Simulation summary

Calculations on O interstitial in low-density amorphous InGaZnO$_{4}$ (4.75 g/cm³) (site forming a peroxide in charge state 0, one O bonded to Zn (2.01 Å) and In (2.25 Å), the other to Ga (1.90 Å) and In (2.27 Å)) with HSE06 (relaxed in HSE06) (remark: a learned potential made the glass; not checked against measurements, and a related check on crystals missed; one site in one model; includes a lasting rearrangement of the glass; a lower form of another sort isn't counted) yield a (0/−) acceptor level below the conduction band of 0.60 eV, a (−/2−) double acceptor level below the conduction band of 1.43 eV, an acceptor ionization energy (0/−) of 2.02 eV and a (−/2−) double acceptor level above the valence band of 1.19 eV.